Calculated properties

We ran r2SCAN meta-GGA on Rb₂KInH₆ (space group Fm3̄m) and found that its distance to the next valence band is 0.00 eV. When cadmium diphosphate (Cd₂P₂O₇) (space group P1̄) is calculated with r2SCAN meta-GGA, the distance to the next valence band is 0.05 eV.